DFT results

diamond cubic Si (Fd-3m), Cd on Si's site, charge -1, spin 1/2, about Cs symmetry, nucleus: Si with 3 Si at 2.32 to 2.35 Å and 1 Cd at 2.49 Å, 4.07 Å from the atom with the most spin, mean of 2 alike by DD-PBE0 on HSE06 geometries (remark: sensitive to the k-mesh; the isotropic part lacks core polarization) → isotropic part of the ²⁹Si hyperfine tensor -9.71 MHz, ²⁹Si dipolar hyperfine coupling T (A∥ = a_iso + 2T) -5.34 MHz
β-Si3N4 (P63/m), Mg on Si's site, charge -1, spin 1/2, about Cs symmetry, nucleus: Si with 4 N at 1.73 to 1.74 Å, 3.34 Å from the atom with the most spin, mean of 4 alike by DD-PBE0 on HSE06 geometries (remark: the isotropic part lacks core polarization) → isotropic part of the ²⁹Si hyperfine tensor 3.26 MHz, ²⁹Si dipolar hyperfine coupling T (A∥ = a_iso + 2T) -0.54 MHz
4H-SiC, As_Si-Cᵢ pair, 4H polytype, charge 0, spin 1/2, on the hexagonal site of Si, about Cs symmetry, nucleus: Si with 5 C at 1.85 to 2.16 Å, 2.16 Å from the atom with the most spin, mean of 2 alike by r2SCAN on HSE06 geometries (remark: the isotropic part lacks core polarization) → isotropic part of the ²⁹Si hyperfine tensor -37.4 MHz, ²⁹Si dipolar hyperfine coupling T (A∥ = a_iso + 2T) -3.01 MHz
alpha-quartz SiO2 (P3221), vacancy of Si next to interstitial H, charge 0, spin 1/2, about C1 symmetry, nucleus: Si with 4 O at 1.59 to 1.71 Å, 2.46 Å from the atom with the most spin by HSE06 (remark: the isotropic part lacks core polarization) → isotropic part of the ²⁹Si hyperfine tensor 9.56 MHz, ²⁹Si dipolar hyperfine coupling T (A∥ = a_iso + 2T) 0.62 MHz